## wurtzite AlN (P63mc), (N(i) + N(i)) complex, charge +1, spin 1/2, about C1 symmetry, nucleus: N with 2 N at 1.34 to 1.40 Å and 2 Al at 1.81 to 2.28 Å, part of the defect and with the most spin
HSE results
isotropic ¹⁴N hyperfine coupling a: 22.1 MHz
axial ¹⁴N hyperfine coupling b (A∥ = a + 2b): 26.2 MHz
quadrupole coupling eQVzz/h of ¹⁴N: 4.18 MHz
field-gradient asymmetry η: 0.43
net spin on the atom (in its Voronoi cell): 0.429 electrons
net s spin on the atom (in its PAW sphere): 0.013 electrons